HSE06 hybrid DFT run on tetragonal RbCuI4 (P4_2/m, #84) finished: theoretical least direct gap = 1.80 eV
HSE06 hybrid DFT run on tetragonal CsAgCl2 (I-4m2, #119) finished: net moment = 0.00 μB/atom
r2SCAN meta-GGA run on monoclinic AgTi6S12 (C2/m, #12) finished: density = 3.36 g/cm³, energy above competing phases = -2 meV/atom, cohesive energy = 4.92 eV/atom, states at Fermi level = 0.36 per eV per atom
r²SCANh run on tetragonal LiBaNbSe4 (I-4, #82) finished: theoretical band gap = 2.06 eV